Calculated properties

wurtzite GaN [#186], magnesium at the gallium position next to manganese at the gallium position ($\mathrm{Mg_{Ga}}$–$\mathrm{Mn_{Ga}}$), charge +1, spin 1, about Cs symmetry, nucleus: Ga with 4 N at 1.89 to 2.06 Å, 3.24 Å from the atom with the most spin, mean of 2 alike by DD-PBE0 on HSE06 geometries (remark: the isotropic part lacks core polarization) -> A$_{iso}$(⁶⁹Ga) 23.5 MHz, ⁶⁹Ga anisotropic hyperfine parameter b (A∥ = a + 2b) 1.78 MHz